Calculated properties

## InGaZnO4 (amorphous, low density, 5.24 g/cm³), O atom (of a hydroxyl; neighbours In at 2.27 Å (which has 5 O), In at 2.31 Å (6 O), In at 2.31 Å (5 O); H at 0.997 Å; 1.0 Å from the defect) at interstitial H (charge -1; as a hydroxyl; nearest metals In at 2.6 Å, In at 2.6 Å, Ga at 2.7 Å, Ga at 2.8 Å and In at 2.8 Å)
LAK ΔSCF on r2SCAN geometries results
remark: a learned potential made the glass; metals trap two of the electrons, and in HSE06 such forms are almost never as stable as charge +1; without the cell's charged background, about 0.2 eV higher per unit of positive charge
core-level O 1s binding-energy shift (relative to its element's mean in the defect-free film): 1.29 eV

## a-In-Ga-Zn-O (In:Ga:Zn = 3:1:1) containing an H_i defect, 168-atom sample no. 3
r2SCAN + transition-state theory results
remark: a learned potential made the glass; not checked against measurements
ratio of the proton's diffusivity to the deuteron's (at 100 °C): 1.8
ratio of the proton's diffusivity to the deuteron's (at 200 °C): 1.6
ratio of the proton's diffusivity to the deuteron's (at 300 °C): 1.4
ratio of the proton's diffusivity to the deuteron's (at 400 °C): 1.3

## freestanding (111)-oriented HfO2 thin film 5 cation layers thick, cut from the ferroelectric orthorhombic Pca2_1 phase, polar axis c, with 1 NH3 taken up on each face per 45 Å² cell
r2SCAN+rVV10 results
remark: not checked against measurements
mean bond length of NH3 bound to 1 cation (at the polarization's positive face): 2.33 Å
mean Bader charge of NH3 bound to 1 cation (at the polarization's positive face): 0.07 e
mean bond length of O bound to 2 cations (at the polarization's positive face): 2.04 Å
mean Bader charge of O bound to 2 cations (at the polarization's positive face): -1.32 e
mean bond length of O bound to 3 cations (at the polarization's positive face): 2.13 Å
mean Bader charge of O bound to 3 cations (at the polarization's positive face): -1.33 e

## Ru(tmm)(CO)2 adsorbed on Ru(10-11), tmm: trimethylenemethane
RPBE//rev-vdW-DF2 results
remark: the same calculation in rev-vdW-DF2 missed its lab check
formation energy (against Ru(s), CH4(g), H2O(g) and H2(g)): 7.29 eV

## clean Mo(110), inhibitor layer of 1-hexyne (bound by BuCCH → C6H9* + ½ H2), 1.54 nm² cell
RPBE//r2SCAN+rVV10 results
remark: r2SCAN+rVV10 missed its lab check on layers' densities and losses
reaction energy per added molecule (from 3.9 to 4.6 per nm²): -1.85 eV
reaction energy per added molecule (from 4.6 to 5.2 per nm²): 0.18 eV
reaction energy per added molecule (from 5.2 to 5.9 per nm²): 0.35 eV
reaction energy per added molecule (from 5.9 to 6.5 per nm²): 2.82 eV

## Ir deposition reaction IrH(CO)4 (g) + 9/2 O3 (g) → Ir (s) + 4 CO2 (g) + 9/2 O2 (g) + 1/2 H2O (g)
ωB97M-V with measured sublimation enthalpies results
remark: this method missed its lab check
reaction enthalpy at 298 K: -19.81 eV

## reaction chain-C6* → 2 CCC* on Si-terminated tetragonal MoSi2(112), chain-C6: a chain of bare carbon atoms
harmonic transition-state theory on RPBE//rev-vdW-DF2 results
remark: the surface itself rearranges
log10 of the backward rate constant in s⁻¹ (300 °C, per site at unit coverages): -8.1

## gas-phase reaction WO2(OiPr)2 → WO2(OH)(OiPr) + propene
r2SCAN-D4//PBE0-D3(BJ) results
remark: not checked against measurements
activation enthalpy at 298 K (one step): 195.2 kJ/mol

## hexagonal Pb3AlZr5 (P63/mcm), r2SCAN structure
HSE06 + Boltzmann transport with a constant mean free path results
remark: the same calculation in r2SCAN missed its lab check; the mean Hall coefficient's sign depends on the scattering that is assumed; so anisotropic that a polycrystal's value can lie far from the mean
apparent carrier density from the size of the mean Hall coefficient at 295 K: 3.00 ×10²² cm⁻³
Hall mobility at 295 K per nm of mean free path: 0.878 cm²/(V s)

## [Fe(CN)5(H2O)]2− in water, octahedral, doublet, ligand bound by 5 C; ligand, in any protonation state: cyanide
B3LYP-D4/C-PCM with no outer waters results
shortest bond length from Fe to the ligand's C: 1.917 Å
longest bond length from Fe to the ligand's C: 1.965 Å
bond length from Fe to water: 2.038 Å

## amorphous InGaZnO_x (In/Ga/Zn molar ratio 2/1/1), O atom (bonded to 2 In, 1 Ga and 1 Zn; 3.07 Å from the defect) at interstitial H (charge -1; as H on metal; nearest metals In at 1.8 Å, In at 1.9 Å, Ga at 2.8 Å, In at 3.4 Å and Ga at 3.5 Å)
LAK on r2SCAN geometries results
remark: such values missed their lab check; a learned potential made the glass; usually not the lowest form at this charge
quadrupole coupling C_Q of ¹⁷O: 2.56 MHz

## homogeneous gas reaction MoOF4 + BH3 → MoH(BH2O)F4 (addition route)
ωB97M-V//ωB97X-D3(BJ) results
Eckart tunneling factor at the highest transition state (100 °C): 1
Eckart tunneling factor at the highest transition state (200 °C): 1
Eckart tunneling factor at the highest transition state (300 °C): 1
Eckart tunneling factor at the highest transition state (400 °C): 1